Simulation summary

When stannite Cu2HgSiTe4 [I-42m] (+1.5% uniaxial strain along [110]) is calculated with LDA (VWN), the calculated band gap is 0.00 eV.
Experiment gives Bi2O3 (P-421c) a band gap of 2.58 eV (β, tetragonal). When Bi2O3 [P-421c] is calculated with PBEsol, the calculated band gap is 1.27 eV.
When GeBi2Sb2Te7 [P-3m1, No. 164] ((0001) in-plane biaxial strain of -2.4%) is calculated with HSE06@PBE, the calculated band gap is 0.41 eV.
In the lab, Ge0.8Si0.2 (alloy, Fd-3m) shows a band gap of 0.86 eV (single crystal). We ran HSEsol on Ge4Si [I-4m2] and found that its calculated band gap is 0.88 eV.
Measurements on unstrained AlN (2H, P63mc) find a band gap of 6.2 eV (direct). We ran HSE06 on AlN [Fm-3m, No. 225] (biaxially strained by +1.6% in the (111) plane, cell otherwise fixed) and found that its calculated band gap is 5.72 eV.
When L11 PtCu [R-3m, No. 166] (+2% [0001] uniaxial strain) is calculated with WC, the calculated band gap is 0.00 eV.
Experiment gives SiC (P63mc) a band gap of 3.02 eV (6H, 298 K). When 6H-SiC [P63mc, No. 186] (relaxed from P63mc) is calculated with r2SCAN, the calculated band gap is 2.40 eV.
We ran PBE0@PBE on a freestanding sheet of ordered AlTe0.5Se0.5 (+1% in-plane biaxial strain) and found that its calculated band gap is 3.16 eV.